Simulation summary

MACE-MPA-0 (machine-learned potential) predicts that hexagonal TiNi₃ [P6₃/mmc, #194] has a mixing energy relative to Ti and Ni in the P63/mmc structure of -462.9 meV atom⁻¹.
LDA predicts that hexagonal Ti₃Ni [P6₃/mmc, #194] (remark: doubtful: it includes the strain energy of another functional's geometry) has a mixing energy relative to Ti and Ni in the P63/mmc structure of -105.9 meV atom⁻¹.